DFT results

With PBEsol+DMFT at 600 K with a fixed double counting, paramagnetic, we obtain for Zr2VCrAs2 [Pmc21] (double counting: fixed, bands: pbesol, kelvin: 600) a paramagnet's gap by DMFT of 0.0 eV, a mass enhancement by DMFT of 2.34, an electronic heat capacity coefficient γ by DMFT, per formula unit of 41.7 mJ/(mol K²), a lasting local moment by DMFT of 1.55 μB and an instantaneous local moment by DMFT of 2.55 μB.

With PBEsol+DMFT at 600 K with a fixed double counting, paramagnetic, we obtain for Mn3Ti2Si [No. 166] (double counting: fixed, bands: pbesol, kelvin: 600) a paramagnet's gap by DMFT of 0.0 eV, a mass enhancement by DMFT of 1.80, an electronic heat capacity coefficient γ by DMFT, per formula unit of 26.5 mJ/(mol K²), a paramagnet's largest lasting local moment along one axis by DMFT of 0.79 μB and a largest instantaneous local moment along one axis by DMFT of 2.18 μB.

Calculations on NiPd5Te [P4/mmm] (u: 4.0, double counting: fixed, bands: pbesol, kelvin: 600) with PBEsol+DMFT at 600 K with U = 4 eV and a fixed double counting, paramagnetic yield a paramagnet's gap by DMFT of 0.0 eV, a mass enhancement by DMFT of 1.73, an electronic heat capacity coefficient γ by DMFT, per formula unit of 22.7 mJ/(mol K²), a paramagnet's largest lasting local moment along one axis by DMFT of 0.72 μB and a largest instantaneous local moment along one axis by DMFT of 1.14 μB.

With PBEsol+DMFT at 600 K with a fixed double counting, paramagnetic, we obtain for Pt6Ni5 [No. 1] a paramagnet's gap by DMFT of 0.0 eV, a mass enhancement by DMFT of 1.61, an electronic heat capacity coefficient γ by DMFT, per formula unit of 87.3 mJ/(mol K²), a largest instantaneous local moment along one axis by DMFT of 1.07 μB and a paramagnet's largest lasting local moment along one axis by DMFT of 0.38 μB.

With r²SCAN+DMFT at 600 K with a fixed double counting, paramagnetic, we obtain for Cu2Co3H3 [No. 139] (double counting: fixed, bands: r2scan, kelvin: 600) a paramagnet's gap by DMFT of 0.0 eV.

Calculations on CoPd2Te2 [Ibam] (double counting: fixed, bands: r2scan, kelvin: 600) with r²SCAN+DMFT at 600 K with a fixed double counting, paramagnetic yield a paramagnet's gap by DMFT of 0.0 eV, a mass enhancement by DMFT of 1.21, an electronic heat capacity coefficient γ by DMFT, per formula unit of 5.3 mJ/(mol K²), a paramagnet's largest lasting local moment along one axis by DMFT of 0.13 μB and a largest instantaneous local moment along one axis by DMFT of 1.41 μB.

With r²SCAN+DMFT at 600 K with a fixed double counting, paramagnetic, we obtain for Hf3V8Mn [P-4m2] (double counting: fixed, bands: r2scan, kelvin: 600) a paramagnet's gap by DMFT of 0.0 eV, a mass enhancement by DMFT of 1.30, a lasting local moment by DMFT of 1.44 μB and an instantaneous local moment by DMFT of 2.65 μB.

Calculations on FeNiAs2 [P21/m] (j: 0.0, double counting: fixed, bands: r2scan, kelvin: 600) with r²SCAN+DMFT at 600 K with J = 0 eV and a fixed double counting, paramagnetic yield a paramagnet's gap by DMFT of 0.0 eV, a mass enhancement by DMFT of 1.33, an electronic heat capacity coefficient γ by DMFT, per formula unit of 9.4 mJ/(mol K²), a paramagnet's largest lasting local moment along one axis by DMFT of 0.18 μB and a largest instantaneous local moment along one axis by DMFT of 1.44 μB.